r2SCAN gives CaRhPt in Imma an average net Bader charge per Ca atom of 1.38 e, an average net Bader charge per Rh atom of -0.52 e and an average net Bader charge per Pt atom of -0.86 e.
r2SCAN predicts that Y2Ag2Se3S in Cm has an average net Bader charge per Ag atom of 0.29 e, an average net Bader charge per Y atom of 2.00 e, an average net Bader charge per Se atom of -1.12 e and an average net Bader charge per S atom of -1.22 e.
r2SCAN+rVV10 predicts that HAsO3 in P21/c has an average net Bader charge per H atom of 0.65 e, an average net Bader charge per As atom of 2.84 e and an average net Bader charge per O atom of -1.16 e.
r2SCAN gives GdNiGeSi in Cmcm an average net Bader charge per Gd atom of 1.56 e, an average net Bader charge per Ni atom of -0.88 e, an average net Bader charge per Ge atom of -0.78 e and an average net Bader charge per Si atom of 0.10 e.
r2SCAN gives CaMg2Ga in P4/nmm an average net Bader charge per Ca atom of 1.32 e, an average net Bader charge per Mg atom of 0.74 e and an average net Bader charge per Ga atom of -2.79 e.
r2SCAN gives Sr4IrGa3 in Pmm2 an average net Bader charge per Sr atom of 1.28 e, an average net Bader charge per Ir atom of -1.93 e and an average net Bader charge per Ga atom of -1.06 e.
r2SCAN predicts that Ba3CuGa3 in C2/m has an average net Bader charge per Ba atom of 1.10 e, an average net Bader charge per Cu atom of -0.63 e and an average net Bader charge per Ga atom of -0.89 e.
r2SCAN predicts that Co7Ni in Fm-3m has an average net Bader charge per Co atom of 0.03 e and an average net Bader charge per Ni atom of -0.22 e.